Computed values

RPBE run on α-LiAlO2, uniaxial [0001] strain of -1.5% finished: lowest q = 0 optical phonon frequency ν_opt (minus sign if imaginary) = 235.8 cm⁻¹, average high-frequency dielectric constant = 3.102
PET-OMAD-S (machine-learned potential) run on YPd2Si2 (I4/mmm) finished: lowest q = 0 optical phonon frequency ν_opt (minus sign if imaginary) = 107.6 cm⁻¹
CHGNet 0.3.0 (machine-learned potential) run on Ru3VO6 (R3) finished: lowest q = 0 optical phonon frequency ν_opt (minus sign if imaginary) = 83.71 cm⁻¹
MACE-MPA-0 (machine-learned potential) run on CoCuIn3 intermetallic (P3m1, #156) finished: lowest q = 0 optical phonon frequency ν_opt (minus sign if imaginary) = 84.70 cm⁻¹
EAM (force field) run on PtCu2 intermetallic (P-3m1, #164) finished: lowest q = 0 optical phonon frequency ν_opt (minus sign if imaginary) = 69.83 cm⁻¹
SevenNet-l3i5 (machine-learned potential) run on aluminum niobium nitride (Al3Nb3N8) (Pm, #6) finished: lowest q = 0 optical phonon frequency ν_opt (minus sign if imaginary) = 87.83 cm⁻¹
r²SCAN run on Al2PAs (R3m) finished: lowest q = 0 optical phonon frequency ν_opt (minus sign if imaginary) = 96.12 cm⁻¹
PET-OMat-S (machine-learned potential) run on AuInSn intermetallic (F-43m, #216) finished: lowest q = 0 optical phonon frequency ν_opt (minus sign if imaginary) = 100.4 cm⁻¹
PBE+D3(BJ) run on SnSSe (P6_3mc, #186), (0001) in-plane biaxial strain of +1.5%, no out-of-plane cell relaxation finished: lowest q = 0 optical phonon frequency ν_opt (minus sign if imaginary) = 22.91 cm⁻¹
GGA-PBEsol run on Ti2CO2 (I-4m2), at 3 GPa finished: lowest q = 0 optical phonon frequency ν_opt (minus sign if imaginary) = 155.9 cm⁻¹
PBE+D3(BJ) run on ordered AlSe0.75S0.25 (P3m1, #156), (0001) plane strained biaxially by -0.5% finished: lowest q = 0 optical phonon frequency ν_opt (minus sign if imaginary) = 23.50 cm⁻¹
SevenNet-0 (machine-learned potential) run on Fe2PtPd intermetallic (Cmmm, #65) finished: lowest q = 0 optical phonon frequency ν_opt (minus sign if imaginary) = -45.16 cm⁻¹